Calculated properties

Crystal & System & Method & Remark & min. d(H···N), H-bond with surface O-H as the donor [Å] & Largest change in Si-N bond length on adsorption [Å] & Largest change in C-N bond length on adsorption [Å] & Largest change in Si-C bond length on adsorption [Å] \\
\hline
SiMe3(NEt2) adsorbed on amorphous SiO2 with 4.1 OH per nm² & coverage 0.69 per nm², intact & r2SCAN+rVV10 & one small patch, and a learned potential made the glass; the surface is metastable, as it has a lower form; at best metastable, as a reacted form is lower in r2SCAN+rVV10 & 1.58 & 0.064 & 0.027 & -0.010 \\